Simulation summary

formula & symmetry & functional & result \\
\hline
CdP₃ & Pmmn & r2SCAN & average net Bader charge per Cd atom 0.66 e; average net Bader charge per P atom -0.22 e \\
La3CuAl4 & Pmmn & r2SCAN & average net Bader charge per La atom 1.21 e; average net Bader charge per Cu atom -1.67 e; average net Bader charge per Al atom -0.49 e \\
CuCrTe₄ & P2/m & r2SCAN+rVV10 & average net Bader charge per Cu atom 0.20 e; average net Bader charge per Cr atom 0.98 e; average net Bader charge per Te atom -0.30 e \\
Tl₅CeSe₄ & C2/m & r2SCAN+rVV10 & average net Bader charge per Tl atom 0.46 e; average net Bader charge per Ce atom 1.80 e; average net Bader charge per Se atom -1.02 e \\
CsBO₂ & R3̄c & r2SCAN & average net Bader charge per Cs atom 0.88 e; average net Bader charge per B atom 2.40 e; average net Bader charge per O atom -1.64 e \\
CuAu₃Al & C2/m & r2SCAN & average net Bader charge per Cu atom 0.29 e; average net Bader charge per Au atom -0.74 e; average net Bader charge per Al atom 1.92 e \\
LiLaGe & P6̄2m & r2SCAN & average net Bader charge per Li atom 0.85 e; average net Bader charge per La atom 1.38 e; average net Bader charge per Ge atom -2.23 e \\
Pd₅AgTe & P4/mmm & r2SCAN & average net Bader charge per Pd atom -0.11 e; average net Bader charge per Ag atom 0.14 e; average net Bader charge per Te atom 0.42 e \\
Mn3Zn5 & Cmmm & r2SCAN & average net Bader charge per Mn atom 0.37 e; average net Bader charge per Zn atom -0.22 e \\
Y₄Si₂O₇S₃ & I4₁/amd & r2SCAN & average net Bader charge per Y atom 2.20 e; average net Bader charge per Si atom 3.31 e; average net Bader charge per O atom -1.62 e; average net Bader charge per S atom -1.36 e \\
C₈H₂₂I₆N₂Sn₂ & C2/c & r2SCAN+rVV10 & average net Bader charge per N atom -1.11 e; average net Bader charge per H atom 0.14 e; average net Bader charge per Sn atom 0.95 e; average net Bader charge per C atom 0.08 e; average net Bader charge per I atom -0.56 e \\
Tm₃Pt₂Ga₉ & Immm & r2SCAN & average net Bader charge per Tm atom 1.59 e; average net Bader charge per Pt atom -1.47 e; average net Bader charge per Ga atom -0.20 e \\